Calculated properties

At the SevenNet-l3i5 (machine-learned potential) level, calcium aluminum oxide (Ca2AlO4) (space group I4/mmm) (remark: without LO-TO splitting) shows a top zone-centre optical mode of 724 1/cm. According to PET-OMat-S (machine-learned potential), SrNiGa3 intermetallic (space group I4mm) has a volume of 20 Å^3/atom. According to r2SCAN, V2MoGe6 (space group C222) has a D(E) averaged from about 0.2 eV below to about 0.2 eV above EF of 0.480 states/eV per atom, a Hill shear modulus of 118.4 GPa, a Hill Young's modulus EH of 283.8 GPa, a polycrystalline Poisson's ratio ν (Hill average) of 0.199, a polycrystalline longitudinal sound velocity of 6.280 km s⁻¹ and an aggregate shear-wave velocity VS of 3.851 km s⁻¹. According to PBEsol, Ru4Rh2NiAl7 intermetallic (space group C2/m) (at a pressure of 9 GPa) has a volume of 12 Å^3/atom. According to HSE06, Y4CNS2 (space group P2/m) (under biaxial strain of -0.8% in the (001) plane) has a volume of 18 Å^3/atom. According to MACE-MPA-0 (machine-learned potential), Cu4AuIn (space group C2/m) has a wavenumber of the lowest-lying optical phonon at the Brillouin zone centre (negative if imaginary) of 75.74 1/cm. At the MS0 level, zirconium iridium nickel germanide (Zr2IrNiGe4) (space group Pm) shows a D(E) averaged from about 0.2 eV below to about 0.2 eV above EF of 0.335 states/eV per atom. At the PBEsol level, SrCu2GeS4 (space group P3_221) shows a theoretical direct band gap of 1.183 eV.